Calculated properties

[LAK on r2SCAN geometries] low-density a-InGaZnO4 (ρ = 5.53 g/cm³), H atom (of a hydroxyl; nearest O at 0.970 and 2.29 Å; its O has Zn at 2.09 Å (which has 4 O), In at 2.11 Å (5 O), In at 2.27 Å (5 O)) at an O vacancy holding two H (charge +2; as one H on metal and a hydroxyl; the missing O was bonded to 1 In, 1 Ga and 1 Zn; nearest metals Zn at 1.9 Å, In at 2.1 Å, Ga at 2.7 Å, Zn at 3.4 Å and Zn at 3.4 Å) (remark: such values missed their lab check, which had only other elements; a learned potential made the glass): ²H quadrupole coupling C_Q (eQV_zz/h) = 0.287 MHz, asymmetry ηQ of the quadrupole coupling tensor = 0.04